First-principles data

amorphous InGaZnO4, O atom (of a hydroxyl; neighbours Ga at 1.98 Å (which has 5 O), In at 2.20 Å (6 O), Zn at 2.30 Å (5 O); H at 0.969 Å; 0.97 Å from the defect) at interstitial H (charge +1; as a hydroxyl; nearest metals Zn at 2.5 Å, Ga at 2.5 Å, In at 2.6 Å, Zn at 2.6 Å and In at 2.9 Å); r2SCAN with a full core hole (remark: such values missed their lab check; a learned potential made the glass; includes a lasting rearrangement of the glass); defect-induced shift of the same atom's O K-edge onset 1.69 eV; O K-edge NEXAFS centroid shift referenced to the same atom without the defect 0.99 eV